Computed values

Q: What does r2SCAN give for an O atom (bonded to 1 In, 1 Ga and 2 Zn; 2.92 Å from the defect) at an O vacancy (charge 0; the missing O was bonded to 1 In and 2 Ga; nearest metals Ga at 1.6 Å, In at 1.7 Å, Ga at 2.5 Å, Zn at 3.0 Å and Ga at 3.5 Å) in reduced-density amorphous InGaZnO4 (ρ = 5.53 g cm⁻³) (remark: not checked against measurements; a learned potential made the glass; with the core hole its sign may differ)?
A: The initial-state O 1s binding energy relative to the average for oxygen in the defect-free film is -0.06 eV and the O 1s binding energy shift in the initial-state approximation, relative to the same atom without the defect is -0.33 eV.

Task: estimate the PBEsol at r2SCAN's lattice result for interstitial N in quartz (silica) (space group P3_221, #154) (charge 0, C1 symmetry, local vibrational mode: the only one, mainly a stretch of O-N) (remark: its lab check passed, but had no case like this; may lie within the host's longitudinal optical band).
Answer: harmonic frequency 1282 cm⁻¹